compound; symmetry; case; theory; remark; result; measured
lead tetroxide; Pbam, No. 55; -; mTASK; -; "theoretical widest gap near the Fermi level 1.965 eV; theoretical gap between filled and empty levels 1.965 eV"; Pb3O4 (red lead, P42/mbc): band gap 2.14 eV
Ca4IrO6; R-3c; Ge substituting for O, 1 in 24; r2SCAN0; doubtful; theoretical widest gap near the Fermi level 1.943 eV; -